DFT results

Q: What does r2SCAN give for a neutral Be vacancy in MgBe2As2 (P-3m1) (45-site supercell, all Δμ = 0 relative to the elemental phases)?
A: The E_form is 1.3 eV.

Q: What does r2SCAN+rVV10 give for a Bi-for-Ti substitution in a sheet of Ti3SnS8 (1/9 substitution)?
A: The work function is 6.7 eV.

Q: What does optB86b-vdW give for Ni5Pd3Si2Ge6 (Pm) (remark: doubtful: it includes the strain energy of another functional's geometry)?
A: The enthalpy of mixing ΔH_mix from the P21/m end members Pd4SiGe3 and Ni4SiGe3 is 24.71 meV/atom.

Q: What does HSE06@PBE give for schiavinatoite (BNbO4)?
A: The theoretical maximum bandgap in the neighbourhood of the Fermi energy is 4.699 eV and the theoretical electronic gap between occupied and empty levels is 4.699 eV.

Task: estimate the r2SCAN result for the (11-20) face of RbO3Br (R3m) (thickness t = 6.1 Å).
Answer: average distance from each atom to its closest neighbor 1.904 Å, slab thickness between the outermost nuclei 5.202 Å and shortest interatomic distance d_min 1.651 Å

Task: estimate the PBEsol result for a (110) slab of RuAl (t ≈ 11 Å, outermost Al atoms replaced with Ge).
Answer: near-Fermi-level density of states (DOS, window half-width ≈ 0.2 eV) 0.824 states/eV per atom

Task: estimate the HSE03 result for the (11-20) face of TiSiC2 (P3m1) (thickness t = 4.9 Å).
Answer: theoretical minimum direct energy gap 1.031 eV

Task: estimate the MACE-MPA-0+D3(BJ) (machine-learned potential) result for a neutral Zn-on-Ge antisite in Zn2SnGeO6 (R3) (40-atom cell, from the pure elements).
Answer: E_form 3.1 eV

Q: What does r2SCAN+rVV10 give for ordered Ga0.4In0.6As (R3m) (remark: doubtful: it includes the strain energy of another functional's geometry)?
A: The E_form is -0.4 eV atom⁻¹.

Q: What does PBEsol give for Ti8CN3 (Cmmm)?
A: The unit-cell edge length a is 6.956 Å, the b lattice parameter is 6.961 Å, the length of lattice vector c is 6.063 Å, the D_calc is 4.943 g cm⁻³, the average distance from each atom to its closest neighbor is 2.063 Å and the shortest interatomic distance d_min is 2.056 Å.

Q: What does PBEsol give for the (001) face of HfO2 (Pbca) (thickness t = 10.1 Å)?
A: The surface energy σ is 1.8 J m-2.

Q: What does PBE give for a (100) slab of CsNa2BO3 (t ≈ 9 Å, outermost O atoms replaced with Se)?
A: The electron affinity is 1.7 eV.

Task: estimate the r2SCAN result for a Bi-for-Si substitution in SrAlSi (P-6m2) (1/8 substitution).
Answer: substitution energy 0.6 eV

Q: What does AM05 give for As substituting for Se (site 1 of 5) in Hf3SSe5 (P3m1) (1 in 20)?
A: The theoretical electronic gap between occupied and empty levels is 0.000 eV.

Task: estimate the PBE result for a 2D sheet of ordered GeS0.5Se0.5.
Answer: electron affinity 3.2 eV

Q: What does rev-vdW-DF2 give for ordered ZrS0.5Se1.5 (Cm)?
A: The mh* (harmonic average over directions) is 0.331 mₑ.

Q: What does r2SCAN+D4 give for a Hg-for-Tl substitution in BaMg2Tl (Fm-3m) (1/8 substitution) (remark: doubtful: it includes the strain energy of another functional's geometry)?
A: The substitution energy is -0.2 eV.

Q: What does MACE-MPA-0 (machine-learned potential) give for the (110) surface of HfNbC2 (P4/mmm) (4.6 Å film)?
A: The surface energy σ is 1.9 J m-2.

Q: What does GFN1-xTB (tight binding) give for a 2D sheet of ordered Si0.5Ge0.5C?
A: The average in-plane Young's modulus Y2D is 119.4 N/m.

Task: estimate the rev-vdW-DF2 result for the (110) surface of MoGeSi (I4mm) (11.5 Å film).
Answer: near-Fermi-level density of states (DOS, window half-width ≈ 0.2 eV) 0.523 states/eV per atom

Task: estimate the PET-MAD-S 1.6 (machine-learned potential) result for a Cl-for-Te substitution in WHfS2Te2 (P-6m2) (1/8 substitution) (remark: doubtful: it includes the strain energy of another functional's geometry).
Answer: substitution energy -2.5 eV

Task: estimate the PBE result for a neutral N vacancy (next to 6 Al) in ordered Ga0.25Al0.75N (R-3m) (supercell of 32 atoms).
Answer: average displacement of first-nearest-neighbor atoms away from the defect site 0.012 Å and maximum atomic displacement in the host lattice 0.031 Å

Q: What does PBEsol give for the (110) face of chalcopyrite CuInS2 (I-42d) (thickness t = 3.9 Å)?
A: The electron affinity is 4.0 eV.
Experimentally, CuInS2 (chalcopyrite, I-42d) has an electron affinity of 4.04 eV.

Q: What does PBE give for the (110) surface of HgTe (F-43m) (11.8 Å film)?
A: The E_vac − E_VBM is 4.9 eV.
As measured, HgTe (F-43m) has an ionisation energy of 5.5 eV (photoelectric threshold).

Q: What does MACE-MPA-0+D3(BJ) (machine-learned potential) give for a neutral Cs-on-Ag antisite in CsAgO (I4/mmm) (36-atom cell, from the pure elements)?
A: The E_form is -0.3 eV.

Q: What does PBEsol give for the (110) face of W6C5 (C2/m) (thickness t = 4.4 Å)?
A: The near-Fermi-level density of states (DOS, window half-width ≈ 0.2 eV) is 0.546 states/eV per atom.

Q: What does MACE-MPA-0 (machine-learned potential) give for the (10-10) face of SmTe (P6_3/mmc) (thickness t = 7.6 Å)?
A: The surface energy σ is 0.5 J m-2.

Task: estimate the MACE-MPA-0 (machine-learned potential) result for the (100) face of LuNi2Ge2 (I4/mmm) (thickness t = 4.0 Å).
Answer: surface energy σ 1.2 J m-2

Task: estimate the MACE-MPA-0 (machine-learned potential) result for the (110) surface of NbAs (I41md) (8.5 Å film).
Answer: surface energy σ 1.7 J m-2

Task: estimate the HSE06@PBE result for the (110) surface of Cs2BrI (P4/mmm) (12.4 Å film).
Answer: theoretical energy band gap 4.6 eV

Task: estimate the HSE06@PBE result for a neutral O vacancy (site 6 of 6) in HgZnSeSO8 (Pm) (supercell of 24 atoms).
Answer: theoretical maximum bandgap in the neighbourhood of the Fermi energy 3.433 eV and theoretical electronic gap between occupied and empty levels 3.433 eV

Q: What does PBE give for the (100) face of ordered Mg0.75Zn0.25O (I4/mmm) (thickness t = 6.4 Å)?
A: The average distance from each atom to its closest neighbor is 2.114 Å, the slab thickness between the outermost nuclei is 4.379 Å and the shortest interatomic distance d_min is 2.093 Å.